First-principles data

Q: What does r²SCAN+rVV10 give for a slab model of the monoclinic ZrO₂ (110) surface (P21/c, free-standing, 8 cation layers) (both in-plane lattice parameters strained by +3%, bare faces) (remark: not checked against measurements)?
A: The mean nearest-neighbor cation–anion distance in cation layer 1 from the surface (two-face average) is 2.093 Å, the mean nearest-neighbor cation–anion distance in cation layer 2 from the surface (two-face average) is 2.149 Å, the mean nearest-neighbor cation–anion distance in cation layer 3 from the surface (two-face average) is 2.144 Å and the mean nearest-neighbor cation–anion distance in cation layer 4 from the surface (two-face average) is 2.155 Å.

Task: estimate the r²SCAN+rVV10 result for a substrate-free HfO₂ film with a thickness of 2 cation layers, cut parallel to the (100) plane of the polar Pca21 crystal (polar c axis, 2 O replaced with F (2 F per O) on each face of a 25 Å² surface cell) (remark: not checked against measurements).
Answer: mean nearest-neighbor cation–anion distance in cation layer 1 from the surface (two-face average) 2.085 Å

Task: estimate the r²SCAN+rVV10 result for the 4-cation-layer rutile (P42/mnm) TiO₂(110) slab in vacuum ((2×1) cell, peroxide-type oxygen coverage of 2 added O per 38 Å² on each side) (remark: not checked against measurements).
Answer: mean nearest-neighbor cation–anion distance in cation layer 1 from the surface (two-face average) 1.955 Å and mean nearest-neighbor cation–anion distance in cation layer 2 from the surface (two-face average) 1.950 Å

Q: What does r²SCAN+rVV10 give for the 10-cation-layer free-standing (110) slab of NaCl-type MgO (Fm-3m) (2×2 surface unit cell, area 50 Å², H₂O adsorbed on both sides, 1 on each) (remark: not checked against measurements)?
A: The mean nearest-neighbor cation–anion distance in cation layer 1 from the surface (two-face average) is 2.019 Å, the mean nearest-neighbor cation–anion distance in cation layer 2 from the surface (two-face average) is 2.077 Å, the mean nearest-neighbor cation–anion distance in cation layer 3 from the surface (two-face average) is 2.095 Å, the mean nearest-neighbor cation–anion distance in cation layer 4 from the surface (two-face average) is 2.092 Å and the mean nearest-neighbor cation–anion distance in cation layer 5 from the surface (two-face average) is 2.093 Å.

Q: What does r²SCAN+rVV10 give for a free-standing (201) film of 8 cation layers cut from antipolar orthorhombic (Pbca) Hf0.5Zr0.5O2 (indexed on a 10.0 × 5.2 × 5.1 Å cell, Hf and Zr in alternate planes, bare) (remark: not checked against measurements)?
A: The mean nearest-neighbor cation–anion distance in cation layer 1 from the surface (two-face average) is 2.056 Å, the mean nearest-neighbor cation–anion distance in cation layer 2 from the surface (two-face average) is 2.144 Å, the mean nearest-neighbor cation–anion distance in cation layer 3 from the surface (two-face average) is 2.159 Å and the mean nearest-neighbor cation–anion distance in cation layer 4 from the surface (two-face average) is 2.141 Å.

Task: estimate the r²SCAN+rVV10 result for the 16-cation-layer rutile (P42/mnm) SnO₂(001) slab in vacuum (pristine surface) (remark: not checked against measurements).
Answer: mean nearest-neighbor cation–anion distance in cation layer 1 from the surface (two-face average) 1.976 Å, mean nearest-neighbor cation–anion distance in cation layer 2 from the surface (two-face average) 2.087 Å, mean nearest-neighbor cation–anion distance in cation layer 3 from the surface (two-face average) 2.059 Å, mean nearest-neighbor cation–anion distance in cation layer 4 from the surface (two-face average) 2.066 Å, mean nearest-neighbor cation–anion distance in cation layer 5 from the surface (two-face average) 2.059 Å and mean nearest-neighbor cation–anion distance in cation layer 6 from the surface (two-face average) 2.062 Å

Task: estimate the r²SCAN+rVV10 result for the 12-cation-layer free-standing (110) slab of NaCl-type AlN (Fm-3m) (pristine surface) (remark: not checked against measurements).
Answer: mean nearest-neighbor cation–anion distance in cation layer 1 from the surface (two-face average) 1.958 Å, mean nearest-neighbor cation–anion distance in cation layer 2 from the surface (two-face average) 1.995 Å, mean nearest-neighbor cation–anion distance in cation layer 3 from the surface (two-face average) 2.016 Å, mean nearest-neighbor cation–anion distance in cation layer 4 from the surface (two-face average) 2.013 Å, mean nearest-neighbor cation–anion distance in cation layer 5 from the surface (two-face average) 2.015 Å and mean nearest-neighbor cation–anion distance in cation layer 6 from the surface (two-face average) 2.015 Å

Q: What does r²SCAN+rVV10 give for a free-standing (100) film of 8 cation layers cut from rock salt (Fm-3m) ZnO (bare) (remark: not checked against measurements)?
A: The mean nearest-neighbor cation–anion distance in cation layer 1 from the surface (two-face average) is 2.125 Å, the mean nearest-neighbor cation–anion distance in cation layer 2 from the surface (two-face average) is 2.132 Å, the mean nearest-neighbor cation–anion distance in cation layer 3 from the surface (two-face average) is 2.129 Å and the mean nearest-neighbor cation–anion distance in cation layer 4 from the surface (two-face average) is 2.130 Å.

Q: What does r²SCAN+rVV10 give for a free-standing (100) film of 7 cation layers cut from body-centred tetragonal (P42/mnm) GaN (indexing cell: 5.5 × 5.5 × 3.2 Å, adsorbates: none) (remark: not checked against measurements)?
A: The mean nearest-neighbor cation–anion distance in cation layer 1 from the surface (two-face average) is 1.896 Å, the mean nearest-neighbor cation–anion distance in cation layer 2 from the surface (two-face average) is 1.941 Å, the mean nearest-neighbor cation–anion distance in cation layer 3 from the surface (two-face average) is 1.944 Å and the mean nearest-neighbor cation–anion distance in cation layer 4 from the surface (two-face average) is 1.945 Å.

Task: estimate the r²SCAN+rVV10 result for a (-201)-oriented freestanding β-Ga₂O₃ (C2/m) film 6 cation layers thick (2×1 slab supercell, top and bottom each binding 6 H₂O per 45 Å² cell, (hkl) in the 12.2 × 3.0 × 5.8 Å setting) (remark: not checked against measurements).
Answer: mean nearest-neighbor cation–anion distance in cation layer 1 from the surface (two-face average) 1.926 Å, mean nearest-neighbor cation–anion distance in cation layer 2 from the surface (two-face average) 1.928 Å and mean nearest-neighbor cation–anion distance in cation layer 3 from the surface (two-face average) 1.931 Å